rev-vdW-DF2 gives the reaction COOH* → CO2* + H* on Al-terminated NiAl(100) an O-H separation at the saddle point for the dissociating bond of 1.19 angstrom, a TS imaginary mode frequency with a frozen slab (absolute value) of 1254 1/cm, a total net Bader charge of the adsorbed species in the TS geometry of -1.77 e and an E_ZPE(TS) − E_ZPE(IS) of -0.19 eV.
DD-PBE0 on HSE06 geometries predicts that a strontium-on-gallium substitution (SrGa) in wurtzite gallium(III) nitride (P6_3mc, No. 186) (charge +1, spin 1, about Cs symmetry, nucleus: Ga with 4 N at 1.93 to 1.95 Å, 4.64 Å from the atom with the most spin, mean of 2 alike) (remark: rough, as it's sensitive to the k-mesh; the isotropic part lacks core polarization) has a gallium-69 contact hyperfine constant of -4.70 MHz and an axial hyperfine coupling constant b of ⁶⁹Ga (with A∥ = a + 2b) of 1.66 MHz.
PBEsol gives the tetragonal (P42/nmc) phase of ZrO2 doped with Sr on 6.25% of cation sites, with 3.12% of the O sites vacant for charge compensation (on a (111) polar-phase template at -2% epitaxial strain, in its own energetically favored orientation, one Zr30Sr2O62 quasirandom configuration) (remark: the same calculation in r2SCAN+rVV10 missed its lab check) a relative energy with respect to the ferroelectric Pca2_1 film of -30.1 meV per formula unit.
PBEsol on r2SCAN geometries gives Re_Nb substitutional defect in amorphous NbN (site-averaged) (remark: not checked against measurements; a learned potential made the glass) a substitution energy relative to bulk Re and bulk Nb of 2.60 eV.
HSE06 predicts that a cadmium-on-silicon substitution (CdSi) in beta-trisilicon tetranitride (charge -1, spin 1/2, about Cs symmetry, nucleus: Si with 4 N at 1.72 to 1.73 Å, 1.73 Å from the atom with the most spin, the higher in isotropic coupling's size of 2 such) has a site spin magnetisation (Voronoi-cell integration) of 0.001 electrons, a l = 0 projected spin population in the atom's PAW sphere of -0.003 electrons, an integrated p spin density inside the atomic PAW sphere of -0.008 electrons and a d-orbital spin population in the atom's PAW sphere of 0.006 electrons.
r2SCAN+rVV10 on r2SCAN geometries gives brittle cleavage along a (111) sheet of Se solutes occupying Ir lattice sites in cubic iridium (Fm-3m, No. 225) (Γ_Se = 3.91 nm⁻² (1 per 4 primitive 2D cells), cell charge q = 0, cleaved between atomic planes spaced by 2.22 Å) (remark: not checked against measurements) a change in work of separation per Se solute atom vs. the undoped crystal, without surface relaxation of -1.85 eV, an ideal cleavage strength (rigid separation, estimated at the opening where the r2SCAN stress peaks) of 34.4 GPa and a relative change in peak traction compared with the pure crystal, estimated at the r2SCAN peak opening of -23.7 %.
r2SCAN+rVV10 with HSE06 band edges gives an iron interstitial (Fe_i) in B1 lead sulphide (remark: a lower state may be missing; a charge may not be stable; a further charge may be stable; this method missed its lab check) a highest stable charge q of 3 e.
r2SCAN+rVV10//rev-vdW-DF2 gives atomic O adsorbed on Al/Cu-terminated η2-CuAl(001) (axes b < c < a) (remark: the same calculation in rev-vdW-DF2 missed its lab check) a ΔE_f [H2O(g)/H2(g) reference] of -1.16 eV.